First-principles data

Within HSE, an O vacancy with added NH near the interface of amorphous Al2O3 on amorphous InGaZnO4 (2.0 Å into the amorphous Al2O3 from interface 1) (remark: one site in one model; shallow levels aren't counted; includes a wider rearrangement of the stack; a charge that is stable in HSE06 wasn't tried in r2SCAN) is found to have a stable charge state q at E_F = E_V (amorphous InGaZnO₄) of 3 e and a q at E_F = E_CBM of amorphous InGaZnO₄ of 0.00 e.
V_O near the a-HfO₂/a-InGaZnO₄ interface (6.3 Å deep in the a-InGaZnO₄ layer measured from interface 1, bonded to 2 Ga and 1 In) was studied in HSE (remark: one site in one model; shallow levels aren't counted; a nearby site is lower; a lower state of another sort isn't counted; includes a wider rearrangement of the stack; a lower structure may be missing), where its stable charge state q at E_F = E_V (amorphous InGaZnO₄) equals 2 e and its q at E_F = E_CBM of amorphous InGaZnO₄ equals 0.00 e.
Within HSE, a Ga vacancy with added H near the interface of amorphous SiO2 on amorphous InGaZnO4 (model 2) (2.4 Å deep in a-InGaZnO₄, measured from interface 1) (remark: one site in one model; shallow levels aren't counted; the defect moves or rebonds away from this site; includes a wider rearrangement of the stack) is found to have a stable charge state q at E_F = E_V (amorphous InGaZnO₄) of 2 e and a q at E_F = E_CBM of amorphous InGaZnO₄ of -2 e.